Computed values

- Ba<sub>2</sub>Bi<sub>3</sub>SbO<sub>8</sub> (space group #8): PBEsol+D3 directionally averaged hole effective mass (harmonic mean) 1.257 m0
- CsRb<sub>2</sub>K<sub>2</sub>LiBi<sub>2</sub> (space group #166): TPSS directionally averaged hole effective mass (harmonic mean) 0.866 m0, mixing enthalpy with respect to R-3m Rb<sub>3</sub>K<sub>2</sub>LiBi<sub>2</sub> and R-3m Cs<sub>3</sub>K<sub>2</sub>LiBi<sub>2</sub> -2.554 meV per atom
- TiSnO<sub>4</sub> (titanium tin oxide) (space group #109): HSE06 directionally averaged hole effective mass (harmonic mean) 1.661 m0, mixing enthalpy with respect to P42/mnm SnO<sub>2</sub> and P42/mnm TiO<sub>2</sub> 42.40 meV per atom
- ZnCd<sub>3</sub>Si<sub>4</sub>As<sub>8</sub> (space group #5): MS1 directionally averaged hole effective mass (harmonic mean) 0.191 m0
- Ba<sub>2</sub>Ca<sub>2</sub>Bi<sub>2</sub>S (barium calcium bismuth sulfide) (space group #69): PBEsol (remark: doubtful) directionally averaged hole effective mass (harmonic mean) 0.169 m0
- PdSe<sub>6</sub>I<sub>2</sub> (space group #2): rVV10 directionally averaged hole effective mass (harmonic mean) 0.886 m0
- ZnSbI (space group #63): r2SCAN+D3(BJ) directionally averaged hole effective mass (harmonic mean) 0.263 m0
- RaMgSbH (space group #156): HSE06 directionally averaged hole effective mass (harmonic mean) 0.428 m0
- CsKLiAlH6 (space group F-43m): MGGAC directionally averaged hole effective mass (harmonic mean) 0.764 m0
- BaSrBi<sub>4</sub>O<sub>12</sub> (barium strontium bismuth oxide) (space group #12): vdW-DF (remark: doubtful) directionally averaged hole effective mass (harmonic mean) 4.187 m0
- CdAl<sub>4</sub>Sb<sub>4</sub>Se (space group #8): TM directionally averaged hole effective mass (harmonic mean) 0.246 m0, 50th-percentile optical transition energy 3.750 eV
- NaAgIn<sub>2</sub>Te<sub>4</sub> (sodium silver indium telluride) (space group #121): r2SCAN+rVV10 directionally averaged hole effective mass (harmonic mean) 0.293 m0
- Au<sub>3</sub>Al<sub>3</sub>Se<sub>5</sub>S (space group #8): HISS (remark: doubtful) directionally averaged hole effective mass (harmonic mean) 0.491 m0
- Ag2In2GeO6 (space group C2/m): r2SCAN directionally averaged hole effective mass (harmonic mean) 1.698 m0, VRH shear modulus G 30.47 GPa, Hill Young's modulus E<sub>H</sub> 82.24 GPa, Hill-averaged Poisson ratio 0.350, polycrystalline longitudinal elastic wave velocity v<sub>l</sub> 4.558 km/s, aggregate shear-wave velocity V<sub>S</sub> 2.192 km/s
- ScGaAlP<sub>3</sub> (scandium gallium aluminum phosphide) (space group #21): TASK (remark: doubtful) directionally averaged hole effective mass (harmonic mean) 0.814 m0
- CaO<sub>4</sub>Cl<sub>2</sub> (space group #68): r2SCAN+D3(BJ) directionally averaged hole effective mass (harmonic mean) 3.149 m0